Calculated properties

1. InGaZnO4 in the amorphous state, O atom (bonded to 2 Ga and 1 Zn; 3.57 Å from the defect) at interstitial H (charge -1; as a hydroxyl; nearest metals Ga at 2.4 Å, Ga at 2.6 Å, Zn at 2.9 Å, In at 2.9 Å and Zn at 3.0 Å): LAK on r²SCAN geometries (remark: such values missed their lab check; a learned potential made the glass; it may ionize in a larger cell; metals trap two of the electrons, and in HSE06 such forms are almost never as stable as charge +1; includes a lasting rearrangement of the glass) nuclear quadrupole coupling constant C_Q of ¹⁷O 5.36 MHz